First-principles data

| compound | space group | case | theory | remark | result |
|---|---|---|---|---|---|
| trigonal silicon nitride | P31c, No. 159 | α-Si3N4-type structure, in tension along [0001], other stresses relaxed | r²SCAN | - | true tensile stress (at 30% tensile strain) 58.1 GPa |
| diffusion of the pair of substitutional Si and a vacancy on Al sites along the Σ11 (113)[1-10] symmetric tilt grain boundary in L12 Al3Sc | - | - | r²SCAN | not checked against measurements; a lower path may exist | migration barrier (along [1-10]) 1.07 eV; migration barrier (along [33-2]) 1.28 eV; migration barrier in the easiest direction minus the bulk's -0.10 eV; migration barrier in the easiest direction minus the bulk's, plus the segregation energy -0.27 eV |
| the reaction Ta(N(CH3)2)5(g) + (CH3)2NNH2(g) → TaN(s) + 4 HN(CH3)2(g) + 2 CH3NCH2(g) | - | - | optB88-vdW//rev-vdW-DF2 | this method missed its lab check, putting depositions too far uphill | electronic reaction energy 0.31 eV; reaction free energy with each gas at 1 bar (200 °C) -3.05 eV; reaction free energy with each gas at 1 bar (300 °C) -3.70 eV; reaction free energy with each gas at 1 bar (400 °C) -4.34 eV |
| wurtzite AlN | P63mc | Ge on Al's site next to O on N's site, charge +1, spin 1/2, about Cs symmetry, nucleus: Al with 1 O at 1.84 Å and 3 N at 1.86 to 1.89 Å, 3.3 Å from the atom with the most spin | PBEsol on HSE06 geometries | this charge is never the stable one; the isotropic part lacks core polarization | isotropic ²⁷Al hyperfine coupling a -3.61 MHz; axial ²⁷Al hyperfine coupling b (A∥ = a + 2b) 0.64 MHz |